Simulation summary

pristine W(110), surface W atom (bonded to 10 W, and to 2 C and Hf of the adsorbate; 0.3 Å above the adsorbate-free surface's top heavy atom) beside intact adsorbed HfCp(NMe2)3, surface concentration Γ = 0.88 nm⁻² by r²SCAN ΔSCF on r²SCAN+rVV10 geometries (remark: its lab check passed, but had no case like this; partly dissociated, with a bond stretched by over 18%) → core-level W 4f7/2 binding energy (from the Fermi level, calibrated to one measured line) 31.60 eV, core-level W 4f7/2 binding-energy shift (relative to the substrate's own line) 0.21 eV, initial-state part of the W 4f7/2 shift (relative to the substrate's own line) 0.35 eV, final-state (screening) part of the W 4f7/2 shift (relative to the substrate's own line) -0.14 eV
pristine Ir(111), W atom (in Cl4W; bonded to 4 Cl, and to 2 Ir of the surface) of the adsorbed product of the step WCl5 → WCl4* + Cl*, surface concentration Γ = 0.98 nm⁻² by r²SCAN ΔSCF on r²SCAN+rVV10 geometries (remark: its lab check passed, but had no case like this; its calibration, in a metal, may not carry over; the product may have lower forms; about the mean of a spin-split line; less sure for a transition metal in a compound) → core-level W 4f7/2 binding energy (from the Fermi level, calibrated to one measured line) 32.44 eV